Computed values

With HISS + transition-state theory with a kT/h prefactor, we obtain for a threefold-coordinated Si with a dangling bond and three Si neighbours near the interface of SiO$_2$ with Si$_{0.75}$Ge$_{0.25}$(001) pseudomorphically strained to Si (0.8 Å into the Si0.75Ge0.25 from interface 2, total charge -1, reaction: Si-H + H in a bond of the channel → bare Si + H2) (remark: one path at one site in one model; the bonds that change differ from those named; the products have a lower arrangement; the same calculation in HSE06 missed its lab check) a log10 of the zero-point-corrected reverse rate per second (at 125 °C) of 6.3 and a log10 of the zero-point-corrected reverse rate per second (at 400 °C) of 9.2.